r2SCAN+rVV10 on rev-vdW-DF2 geometries gives an ordered monolayer of the phosphonic acid C18H39O3P (R-PO(OH)2 → RPO3* + H2, R = octadecyl) on bare Cu(100) substrate (grafting density 3.94 molecules/nm², 1 per simulation cell) (remark: this kind of calculation missed its lab check; such changes were mostly too negative) a change in work function on coating of -0.01 eV.

rev-vdW-DF2 predicts that an ordered monolayer of the thiol C11H22S (R-SH → RS* + H*, R = undec-10-enyl, H* on a surface anion) on bare (111) surface of Cu₂O (grafting density 4.84 molecules/nm², 3 per simulation cell) (remark: this kind of calculation missed its lab check; such changes were mostly too negative; a non-stoichiometric surface may be more stable; the molecules pull a cation off the surface, and may etch it) has a change in work function on coating (the step in the vacuum level, with no band bending) of -1.03 eV.